DFT results

DFT (r2SCAN) predicts that LaNiPdAl<sub>5</sub> (space group Imm2, no. 44) has an interband ε2 (3 eV) of 15 and an interband ε2 (5 eV) of 8.7. DFT (r2SCAN) predicts that Mg<sub>5</sub>Zr (space group P4/mmm, no. 123) has an interband ε2 (3 eV) of 7.1 and an interband ε2 (5 eV) of 1.8. DFT (r2SCAN) predicts that Cu5In (space group P-62m) has an interband ε2 (0.5 eV) of 5.4, an interband ε2 (0.75 eV) of 25, an interband ε2 (1 eV) of 39, an interband ε2 (1.25 eV) of 36, an interband ε2 (1.5 eV) of 15 and an interband ε2 (2 eV) of 5.0. DFT (r2SCAN) gives hexagonal MnFeGe an interband ε2 (0.5 eV) of 37, an interband ε2 (0.75 eV) of 27, an interband ε2 (1 eV) of 24, an interband ε2 (1.25 eV) of 26, an interband ε2 (1.5 eV) of 21 and an interband ε2 (2 eV) of 18. DFT (r2SCAN) gives Y<sub>2</sub>AlSn (space group Amm2, no. 38) an interband ε2 (0.5 eV) of 35, an interband ε2 (0.75 eV) of 24, an interband ε2 (1 eV) of 16, an interband ε2 (1.25 eV) of 13, an interband ε2 (1.5 eV) of 12 and an interband ε2 (2 eV) of 14. DFT (r2SCAN) predicts that La6Zn5 (space group Immm) has an interband ε2 (3 eV) of 8.1 and an interband ε2 (5 eV) of 4.9. DFT (r2SCAN) predicts that Ta<sub>5</sub>VFe<sub>4</sub> (space group P4/mmm, no. 123) has an interband ε2 (3 eV) of 20 and an interband ε2 (5 eV) of 15. DFT (r2SCAN) predicts that Sc<sub>2</sub>Co<sub>3</sub>Si (space group R-3m, no. 166) has an interband ε2 (0.5 eV) of 82, an interband ε2 (0.75 eV) of 57, an interband ε2 (1 eV) of 38, an interband ε2 (1.25 eV) of 33, an interband ε2 (1.5 eV) of 29 and an interband ε2 (2 eV) of 19. DFT (r2SCAN) predicts that Zr<sub>3</sub>IrGa<sub>3</sub> (space group Cmcm, no. 63) has an interband ε2 (0.5 eV) of 72, an interband ε2 (0.75 eV) of 45, an interband ε2 (1 eV) of 32, an interband ε2 (1.25 eV) of 28, an interband ε2 (1.5 eV) of 24 and an interband ε2 (2 eV) of 17. DFT (r2SCAN) gives In5Al (space group Cm) an interband ε2 (0.5 eV) of 162, an interband ε2 (0.75 eV) of 109, an interband ε2 (1 eV) of 70, an interband ε2 (1.25 eV) of 47, an interband ε2 (1.5 eV) of 36 and an interband ε2 (2 eV) of 19. DFT (r2SCAN) gives Sc<sub>2</sub>RuZn<sub>4</sub> (space group P4/nmm, no. 129) an interband ε2 (0.5 eV) of 12, an interband ε2 (0.75 eV) of 25, an interband ε2 (1 eV) of 31, an interband ε2 (1.25 eV) of 41, an interband ε2 (1.5 eV) of 35 and an interband ε2 (2 eV) of 23. DFT (r2SCAN) gives Sr2Ca2Au3 (space group R-3m) an interband ε2 (0.5 eV) of 72, an interband ε2 (0.75 eV) of 59, an interband ε2 (1 eV) of 32, an interband ε2 (1.25 eV) of 18, an interband ε2 (1.5 eV) of 16 and an interband ε2 (2 eV) of 4.5.